Simulation summary

According to r2SCAN, 193Ir Mössbauer spectroscopy of In6Ir4Ba (space group I-42m) has an electric quadrupole splitting at the iridium nucleus of 3.06 mm/s, an EFG Vzz (Ir) of 19.4 ×10²¹ V/m² and a (Vxx − Vyy)/Vzz at the Ir site of 0.38.
At the r2SCAN level, 197Au Mössbauer spectroscopy of Au2Eu (space group Imma) shows an electric quadrupole splitting at the gold nucleus of 2.18 mm/s, an EFG Vzz (Au) of 20.5 ×10²¹ V/m² and a (Vxx − Vyy)/Vzz at the Au site of 0.15.
At the r2SCAN level, the 193Ir Mössbauer spectrum of YIrAl2 (space group Cmcm) shows an electric quadrupole splitting at the iridium nucleus of -1.17 mm/s, an EFG Vzz (Ir) of -7.08 ×10²¹ V/m² and a (Vxx − Vyy)/Vzz at the Ir site of 0.69.
At the r2SCAN level, the 193Ir Mössbauer spectrum of YScIrO6 (space group P-31c) shows an electric quadrupole splitting at the iridium nucleus of 0.13 mm/s, an EFG Vzz (Ir) of 0.81 ×10²¹ V/m² and a (Vxx − Vyy)/Vzz at the Ir site of 0.36.
According to r2SCAN+rVV10, the 197Au Mössbauer spectrum of AuSbSe (space group Cm) has an electric quadrupole splitting at the gold nucleus of 2.86 mm/s, an EFG Vzz (Au) of 27.0 ×10²¹ V/m² and a (Vxx − Vyy)/Vzz at the Au site of 0.01.
According to r2SCAN, 197Au Mössbauer spectroscopy of AlAuCe (space group Pnma) has an electric quadrupole splitting at the gold nucleus of 1.42 mm/s, an EFG Vzz (Au) of 12.8 ×10²¹ V/m² and a (Vxx − Vyy)/Vzz at the Au site of 0.54.
At the r2SCAN level, 193Ir Mössbauer spectroscopy of Zn4Ir (space group C2/c) shows an electric quadrupole splitting at the iridium nucleus of 1.58 mm/s, an EFG Vzz (Ir) of 9.26 ×10²¹ V/m² and a (Vxx − Vyy)/Vzz at the Ir site of 0.83.
At the r2SCAN level, 193Ir Mössbauer spectroscopy of IrSr2Si2 (space group C2/m) shows an electric quadrupole splitting at the iridium nucleus of -1.59 mm/s, an EFG Vzz (Ir) of -9.20 ×10²¹ V/m² and a (Vxx − Vyy)/Vzz at the Ir site of 0.86.
According to r2SCAN, 197Au Mössbauer spectroscopy of Au2Cs3Br (space group P4/mmm) has an electric quadrupole splitting at the gold nucleus of 0.02 mm/s, an EFG Vzz (Au) of 0.189 ×10²¹ V/m² and a (Vxx − Vyy)/Vzz at the Au site of 0.00.
According to r2SCAN+rVV10, 193Ir Mössbauer spectroscopy of In3IrF (space group Cmmm) has an electric quadrupole splitting at the iridium nucleus of 1.40 mm/s, an EFG Vzz (Ir) of 8.42 ×10²¹ V/m² and a (Vxx − Vyy)/Vzz at the Ir site of 0.68.
At the r2SCAN level, 193Ir Mössbauer spectroscopy of Sn3Ir2NiScLa2 (space group Amm2) shows an electric quadrupole splitting at the iridium nucleus of 5.69 mm/s, an EFG Vzz (Ir) of 32.5 ×10²¹ V/m² and a (Vxx − Vyy)/Vzz at the Ir site of 0.93.
At the r2SCAN level, 197Au Mössbauer spectroscopy of Au2Mg2Ca (space group I4/mmm) shows an electric quadrupole splitting at the gold nucleus of -2.12 mm/s, an EFG Vzz (Au) of -19.9 ×10²¹ V/m² and a (Vxx − Vyy)/Vzz at the Au site of 0.00.
According to r2SCAN, 193Ir Mössbauer spectroscopy of Zn4IrRhGe2 (space group P-6m2) has an electric quadrupole splitting at the iridium nucleus of -0.80 mm/s, an EFG Vzz (Ir) of -5.20 ×10²¹ V/m² and a (Vxx − Vyy)/Vzz at the Ir site of 0.00.
According to r2SCAN, 193Ir Mössbauer spectroscopy of IrNiMg2Ge2 (space group Ibam) has an electric quadrupole splitting at the iridium nucleus of -0.90 mm/s, an EFG Vzz (Ir) of -5.37 ×10²¹ V/m² and a (Vxx − Vyy)/Vzz at the Ir site of 0.73.
According to r2SCAN+rVV10, 197Au Mössbauer spectroscopy of AuRb5H4 (space group C2/m) has an electric quadrupole splitting at the gold nucleus of -0.43 mm/s, an EFG Vzz (Au) of -3.74 ×10²¹ V/m² and a (Vxx − Vyy)/Vzz at the Au site of 0.68.
At the r2SCAN level, the 193Ir Mössbauer spectrum of CeIrH6 (space group R-3m) shows an electric quadrupole splitting at the iridium nucleus of -0.60 mm/s, an EFG Vzz (Ir) of -3.89 ×10²¹ V/m² and a (Vxx − Vyy)/Vzz at the Ir site of 0.00.
At the r2SCAN level, the 193Ir Mössbauer spectrum of Hf4IrAu (space group P4/mmm) shows an electric quadrupole splitting at the iridium nucleus of -1.74 mm/s, an EFG Vzz (Ir) of -11.3 ×10²¹ V/m² and a (Vxx − Vyy)/Vzz at the Ir site of 0.00.
At the r2SCAN level, 193Ir Mössbauer spectroscopy of Ir4SiP (space group P4/mmm) shows an electric quadrupole splitting at the iridium nucleus of 0.49 mm/s, an EFG Vzz (Ir) of 2.77 ×10²¹ V/m² and a (Vxx − Vyy)/Vzz at the Ir site of 0.96.
At the r2SCAN level, 197Au Mössbauer spectroscopy of Zn2AuNi (space group P4/mmm) shows an electric quadrupole splitting at the gold nucleus of -0.35 mm/s, an EFG Vzz (Au) of -3.28 ×10²¹ V/m² and a (Vxx − Vyy)/Vzz at the Au site of 0.06.
According to r2SCAN, 197Au Mössbauer spectroscopy of Zn2Au2MgSc (space group P-3m1) has an electric quadrupole splitting at the gold nucleus of 3.12 mm/s, an EFG Vzz (Au) of 29.4 ×10²¹ V/m² and a (Vxx − Vyy)/Vzz at the Au site of 0.00.
According to r2SCAN, 197Au Mössbauer spectroscopy of AuZr (space group P4/nmm) has an electric quadrupole splitting at the gold nucleus of -1.83 mm/s, an EFG Vzz (Au) of -17.3 ×10²¹ V/m² and a (Vxx − Vyy)/Vzz at the Au site of 0.00.
At the r2SCAN+rVV10 level, 197Au Mössbauer spectroscopy of VAuTe4 (space group P2/m) shows an electric quadrupole splitting at the gold nucleus of 2.81 mm/s, an EFG Vzz (Au) of 26.1 ×10²¹ V/m² and a (Vxx − Vyy)/Vzz at the Au site of 0.33.
According to r2SCAN, the 193Ir Mössbauer spectrum of Fe2IrPt9 (space group P4/mmm) has an electric quadrupole splitting at the iridium nucleus of 0.75 mm/s, an EFG Vzz (Ir) of 4.87 ×10²¹ V/m² and a (Vxx − Vyy)/Vzz at the Ir site of 0.01.
According to r2SCAN, 193Ir Mössbauer spectroscopy of Ir2Mg3Sr2 (space group C2/m) has an electric quadrupole splitting at the iridium nucleus of 2.82 mm/s, an EFG Vzz (Ir) of 16.0 ×10²¹ V/m² and a (Vxx − Vyy)/Vzz at the Ir site of 0.94.